Simulation summary

monoclinic Ni3SbSn3 in #8, under biaxial strain of +0.5% in the (100) plane
functional: GGA-PBE
atomic volume: 18.5 Å³ per atom

GaP in R-3m, at 4 GPa
functional: r²SCAN+D3(BJ)
harmonic average of the effective mass of holes over crystal directions: 0.246 m_e
expt.: GaP (phase not stated) at ambient pressure: hole mass 0.6 m_e (4 K)